r2SCAN gives Ca2IrPdSn4 (Amm2, no. 38) a shear modulus of 34.3 GPa, a Young's modulus of 88.8 GPa, a Poisson ratio of 0.29, a density of 7.81 g/cm³, a hydrostatic bulk modulus of 69.7 GPa and a universal anisotropy index of 1.1.
r2SCAN gives CuMn5S8 (F-43m, no. 216) a shear modulus of 18.4 GPa, a Young's modulus of 51.2 GPa, a Poisson ratio of 0.39, a density of 3.92 g/cm³, a hydrostatic bulk modulus of 77.1 GPa and a universal anisotropy index of 6.4.
r²SCAN+rVV10 predicts that C13H15NOS2 (P21) has a shear modulus of 4.0 GPa, a Young's modulus of 10.4 GPa, a Poisson ratio of 0.32, a density of 1.44 g/cm³, a hydrostatic bulk modulus of 9.4 GPa and a universal anisotropy index of 2.4.
r2SCAN gives V3GaC (Cmcm, no. 63) a shear modulus of 93.0 GPa, a Young's modulus of 241 GPa, a Poisson ratio of 0.29, a density of 6.49 g/cm³, a hydrostatic bulk modulus of 192 GPa and a universal anisotropy index of 0.76.